Calculated properties

ZnEt2 adsorbed on GaN(0001), with NH2 on three in four of the top Ga atoms and NH3 on the rest (coverage 0.95 × 10¹⁴ cm⁻², molecular state) was studied in r2SCAN+rVV10 (remark: the slab has an unscreened polarization field), where its nearest nonbonded approach of adsorbate Zn to surface N equals 2.93 Å and its largest Δr(Zn–C) upon adsorption equals 0.011 Å.